Calculated properties

[PBE] ferroelectric sodium nitrite, (0 1 0) face, d_slab = 5.4 Å: calculated minimum direct band gap = 2.527 eV; vs experiment: bulk NaNO2 (Imm2): optical gap = 3.14 eV (single crystal, 298 K, approximate, optical absorption edge)
[PET-OMat-S (machine-learned potential)] Sb4SeSTe4, two-dimensional crystal: maximum zone-centre vibrational frequency of the computational cell = 208.4 cm^-1, mixing energy relative to isostructural Sb2SeTe2 and Sb2STe2 sheets = -0.370 meV atom⁻¹
[PBE] Al3ScO6 (P-3m1), (10-10) face, d_slab = 8.2 Å: specific surface energy = 1.08 J/m2
[PBE] niobium disilicide (P3_212), neutral O interstitial, calculated in a cell of 27 atoms: near-Fermi-level density of states (DOS, window half-width ≈ 0.4 eV) = 0.290 states/eV per atom
[PBEsol] ZrHfBa2O6 (P4/mmm): bulk modulus B = 168 GPa
[PBEsol] ZnCdSeTe (P3m1), (11-20) face, d_slab = 8.5 Å: average distance from each atom to its closest neighbor = 2.522 Å, film thickness (nucleus to nucleus) = 7.452 Å, shortest interatomic contact = 2.398 Å
[r2SCAN] Zn3Al2SnO8 (Cm): unit-cell edge length a = 17.16 Å, b = 3.187 Å, c = 5.502 Å
[PBEsol] Ga2InPAs2 (I-4m2): elastic stiffness coefficient c13 = 50.73 GPa, elastic stiffness coefficient c33 = 104.8 GPa, elastic stiffness coefficient c44 = 47.31 GPa
[optB86b-vdW] WC-type tungsten mononitride, (11-20) face, d_slab = 10.0 Å: workfunction = 4.69 eV; vs experiment: WN (phase not stated): work function = 5 eV (capacitor top electrode material)
[PBE] ordered Mg0.6Zn0.4O (C2/m), (1 0 0) face, d_slab = 4.4 Å: calculated minimum direct band gap = 0.305 eV
[PBE+D3(BJ)] W3S5Te (Cm): electron effective mass m* = 0.49 m_0
[LDA] Hf3ZrO8 (P-42m), Y substituting for Zr, 1 in 4 (remark: doubtful): total spin magnetic moment of the cell = 0.002 μB, largest on-site spin moment = 0.000 μB
[PBE] yttrium hexaboride (Pm-3m), Hf atom occupying an Y lattice site, substituted fraction x = 1/8: near-Fermi-level density of states (DOS, window half-width ≈ 0.4 eV) = 0.124 states/eV per atom
[r2SCAN] ordered Hg0.5Zn0.5S (P6_3mc), (10-10) face, d_slab = 3.4 Å: average distance from each atom to its closest neighbor = 2.296 Å, film thickness (nucleus to nucleus) = 2.571 Å, shortest interatomic contact = 2.238 Å
[r2SCAN] GaPd2Sb (Pmn2_1), (1 0 0) face, d_slab = 3.7 Å: near-Fermi-level density of states (DOS, window half-width ≈ 0.2 eV) = 0.486 states/eV per atom
[PBE] ordered W0.5Mo0.5O3 (Pc), neutral missing O atom (site 1 of 6), supercell size: 32 atoms, reference: pure elements (remark: doubtful: it includes the strain energy of another functional's geometry): formation energy = 3.86 eV